Simulation summary

Sr4Ta2O9 (space group P-3c1)
functional: r2SCAN shifted to the HSE06 gap
photon energy at which the direct absorption coefficient reaches 1 μm⁻¹: 6.05 eV
calculated optical absorption onset relative to E_g: 0.27 eV
photon energy at which the direct absorption coefficient reaches 10 μm⁻¹: 6.28 eV
linear absorption coefficient (direct transitions, 589 nm): 0.00 per μm
ideal solar cell efficiency for a 0.5 μm thick absorber with direct absorption only: 0.0 %

FeScIn2O6 (space group R3)
functional: r2SCAN+U shifted to the HSE06 gap
photon energy at which the direct absorption coefficient reaches 1 μm⁻¹: 4.05 eV
calculated optical absorption onset relative to E_g: 0.15 eV
photon energy at which the direct absorption coefficient reaches 10 μm⁻¹: 4.60 eV
linear absorption coefficient (direct transitions, 589 nm): 0.00 per μm
ideal solar cell efficiency for a 0.5 μm thick absorber with direct absorption only: 0.0 %